{"formula": "Mn2 S4 Tl1", "sg": "P2/m", "xc": "r2SCAN", "modulus of rigidity [GPa]": 17, "Young's modulus of elasticity [GPa]": 45}
{"formula": "Co1 Sn1 Y1", "sg": "Pnma", "xc": "r2SCAN", "modulus of rigidity [GPa]": 51, "Young's modulus of elasticity [GPa]": 125}
{"formula": "Fe2 Ga3 Mn1", "sg": "C2/m", "xc": "r2SCAN", "modulus of rigidity [GPa]": 64, "Young's modulus of elasticity [GPa]": 164}
{"formula": "N3 Sc1 Y2", "sg": "P3̄m1", "xc": "r2SCAN+rVV10", "modulus of rigidity [GPa]": 137, "Young's modulus of elasticity [GPa]": 329}
{"formula": "LiCr(CO3)2", "sg": "R-3", "xc": "r2SCAN+U", "modulus of rigidity [GPa]": 55, "Young's modulus of elasticity [GPa]": 135}
{"formula": "Cl6 Mg1 Rb4", "sg": "R3̄c", "xc": "r2SCAN+rVV10", "modulus of rigidity [GPa]": 12, "Young's modulus of elasticity [GPa]": 30}
{"formula": "S1 Sb4 Sc5", "sg": "C2/m", "xc": "r2SCAN", "modulus of rigidity [GPa]": 45, "Young's modulus of elasticity [GPa]": 112}
{"formula": "In1 La1 Pt1", "sg": "P6̄2m", "xc": "PBEsol", "modulus of rigidity [GPa]": 33, "Young's modulus of elasticity [GPa]": 89}
{"formula": "B-Ta₂O₅", "experiment": "Ta2O5 (amorphous): Young's modulus = 140 GPa (film); Ta2O5 (phase not stated): shear modulus = 58 GPa (effective C44 of textured sputtered film, surface acoustic waves)", "xc": "r2SCAN", "modulus of rigidity [GPa]": 78, "Young's modulus of elasticity [GPa]": 197}
{"formula": "ordered Hg₀.₂₅Zn₀.₇₅Te", "sg": "I4̄2m", "xc": "r2SCAN+rVV10", "modulus of rigidity [GPa]": 22, "Young's modulus of elasticity [GPa]": 57}
{"formula": "Si2 Y3", "sg": "P4/mbm", "xc": "r2SCAN+rVV10", "modulus of rigidity [GPa]": 58, "Young's modulus of elasticity [GPa]": 141}
{"formula": "Th3Si2", "sg": "P4/mbm", "xc": "r2SCAN", "modulus of rigidity [GPa]": 52, "Young's modulus of elasticity [GPa]": 132}
{"formula": "Ba2TeBr2", "sg": "P-3m1", "xc": "r2SCAN+rVV10", "modulus of rigidity [GPa]": 13, "Young's modulus of elasticity [GPa]": 33}
{"formula": "Co2 H1 Sc6", "sg": "P2₁/c", "xc": "r2SCAN", "modulus of rigidity [GPa]": 26, "Young's modulus of elasticity [GPa]": 70}
{"formula": "B1 Mn6 Si2", "sg": "P6̄2m", "xc": "r2SCAN", "modulus of rigidity [GPa]": 104, "Young's modulus of elasticity [GPa]": 247}
{"formula": "Cu2 Mg1 Pd6", "sg": "P4₂/mnm", "xc": "r2SCAN", "modulus of rigidity [GPa]": 51, "Young's modulus of elasticity [GPa]": 138}
{"formula": "NaZn2AlS4", "sg": "Pmn21", "xc": "r2SCAN+rVV10", "modulus of rigidity [GPa]": 22, "Young's modulus of elasticity [GPa]": 59}
{"formula": "Y2C2Te", "sg": "C2/c", "xc": "r2SCAN", "modulus of rigidity [GPa]": 39, "Young's modulus of elasticity [GPa]": 99}
{"formula": "BaGa2B2O7", "sg": "Cmcm", "xc": "r2SCAN", "modulus of rigidity [GPa]": 35, "Young's modulus of elasticity [GPa]": 93}
{"formula": "Ir3 Zr7", "sg": "P6₃mc", "xc": "r2SCAN", "modulus of rigidity [GPa]": 37, "Young's modulus of elasticity [GPa]": 100}
{"formula": "O6 Rh2 U1", "sg": "P4₂/mnm", "xc": "r2SCAN", "modulus of rigidity [GPa]": 66, "Young's modulus of elasticity [GPa]": 180}
{"formula": "cubic InP", "sg": "F4̄3m", "experiment": "shear modulus = 34 GPa, Young's modulus = 89 GPa", "xc": "r2SCAN", "modulus of rigidity [GPa]": 34, "Young's modulus of elasticity [GPa]": 88}
{"formula": "Mg1 Ni1 O7 P2", "sg": "C2", "xc": "r2SCAN+U", "modulus of rigidity [GPa]": 68, "Young's modulus of elasticity [GPa]": 176}
{"formula": "S1 Sb2 Te2", "sg": "R3̄m", "xc": "r2SCAN+rVV10", "modulus of rigidity [GPa]": 20, "Young's modulus of elasticity [GPa]": 49}
{"formula": "Nb1 Pd7", "sg": "Cmmm", "xc": "r2SCAN", "modulus of rigidity [GPa]": 77, "Young's modulus of elasticity [GPa]": 203}
{"formula": "Ag7 Na6", "sg": "R3̄m", "xc": "r2SCAN+rVV10", "modulus of rigidity [GPa]": 16, "Young's modulus of elasticity [GPa]": 43}
{"formula": "Ga1 S6 Y3", "sg": "R3", "xc": "r2SCAN", "modulus of rigidity [GPa]": 24, "Young's modulus of elasticity [GPa]": 66}
{"formula": "Tb4TeS3", "sg": "P63/mmc", "xc": "r2SCAN+rVV10", "modulus of rigidity [GPa]": 48, "Young's modulus of elasticity [GPa]": 123}
{"formula": "ordered NiGe₀.₇₅Si₀.₂₅", "sg": "P2₁/m", "xc": "r2SCAN", "modulus of rigidity [GPa]": 75, "Young's modulus of elasticity [GPa]": 195}
{"formula": "Al1 La4 Mg3", "sg": "R3̄m", "xc": "r2SCAN", "modulus of rigidity [GPa]": 23, "Young's modulus of elasticity [GPa]": 57}
{"formula": "Br1 Ca2 Fe1 O3", "sg": "P4/nmm", "xc": "r2SCAN", "modulus of rigidity [GPa]": 29, "Young's modulus of elasticity [GPa]": 71}
{"formula": "Sn1 Y1 Zr1", "sg": "I4/mmm", "xc": "r2SCAN", "modulus of rigidity [GPa]": 41, "Young's modulus of elasticity [GPa]": 105}